Br<sub>2</sub>Xe (I4/mmm, #139) by r2SCAN+D3(BJ) -> formation energy per atom -0.1 eV/atom
As<sub>3</sub>Be<sub>2</sub>PSi<sub>2</sub> (C2, #5) by GGA-PBEsol -> formation energy per atom -0.2 eV/atom